DFT results

Formula	Space group	System	Theory	Remark	ΔH_f [eV atom⁻¹]
Lu4Te3O4	C2/m	-	r²SCAN	-	-2.79
IrSnSe4	C2/m	sheet, 1 layer	r2SCAN+D3(BJ)	-	-0.27
HfPdNiAl	P6_3mc	-	GAM	doubtful: it includes the strain energy of another functional's geometry	-0.45
Sn2PtSe5S	Cm	-	r2SCAN+D3(BJ)	-	-0.46
PdSeO3	C2/m	-	rVV10	-	-0.70
TaSe2	R-3m	-	r2SCAN+D3(BJ)	-	-0.90
CoRuCuAl3	I4/mmm	-	mBEEF	doubtful: it includes the strain energy of another functional's geometry	-0.65
LaIrAl3	I4mm	-	HSE06	doubtful: it includes the strain energy of another functional's geometry	-0.79
alpha-RuI3	R-3	two-dimensional crystal, 1 ML	r2SCAN+rVV10	-	-0.35
SnHfSe3	P2_1/m	-	r²SCAN	doubtful: it includes the strain energy of another functional's geometry	-1.04
HfCu2	I4/mmm	-	PBEsol	-	-0.14
YRh2Sn	P6_3/mmc	-	HSE06	doubtful: it includes the strain energy of another functional's geometry	-0.94
TiTa2W8	C2/m	-	r²SCAN	-	-0.07
Sr4Pd8Bi3Sb	Fmm2	-	vdW-DF-C09	doubtful: it includes the strain energy of another functional's geometry	-0.64
wurtzite-stannite Cu2HgGeS4	-	-	PBEsol	-	-0.33
Mg6Ga2N	Fm-3m	-	r2SCAN+D3(BJ)+SOC	doubtful: it includes the strain energy of another functional's geometry	-0.33